Calculated properties

r2SCAN+rVV10 gives the reaction GaCl3 → GaCl2* + Cl* at a full inhibitor layer of aniline (bound by aniline → C6H6N* + ½ H2; 2.6 per nm²) on bare Mo(110) (1.54 nm² cell) (remark: not checked against measurements; the inhibitors move aside, over an unknown barrier) a reaction energy from the separated reactants to the adsorbed products of -1.05 eV.

LAK on r2SCAN+rVV10 geometries gives 2H-MoS2 (space group P63/mmc) doped with 2.3×10²¹ cm⁻³ tantalum occupying 12.5% of the molybdenum sites (neutral dopants periodically arranged in the layered bulk, cell fixed to the undoped r2SCAN+rVV10 one, spin-orbit interaction omitted) (remark: not checked against measurements; the band is ill-defined at some k-points) a Fermi-surface band velocity as a fraction of the undoped band's, corrected for folding by the dopant superlattice of 1.04, a spectral weight of the band crossing E_F after unfolding of 78 %, a Ta-derived fraction of the band at the Fermi level E_F of 3.6 % and a fraction of the band on the replaced host atom prior to doping, at the Fermi surface of 7.9 %.

r²SCAN gives an interstitial La atom in hydrogenated amorphous silicon containing 10 at.% hydrogen (+1 charge state, Fermi level at the middle of the gap, averaged over supercells using the most stable site in each) (remark: not checked against measurements; a learned potential made the glass; the glass settled further in some cells) a formation energy with μ_La = E(bulk La) of -2.05 eV and an insertion energy relative to an isolated La atom of -5.98 eV.

HSE06 on r2SCAN geometries gives an O atom (bonded to 2 Ga and 1 Zn; 2.36 Å from the defect) at an O vacancy holding one H (charge -1; as H on metal; the missing O was bonded to 3 Ga; nearest metals Ga at 1.5 Å, Ga at 1.6 Å, Ga at 2.1 Å, Ga at 2.7 Å and Ga at 3.4 Å) in amorphous phase of In-Ga-Zn-O with 1:4:1 cation stoichiometry (remark: such values missed their lab check; a learned potential made the glass; metals trap two of the electrons, and in HSE06 such forms are almost never as stable as charge +1) a C_Q(¹⁷O) of 5.13 MHz.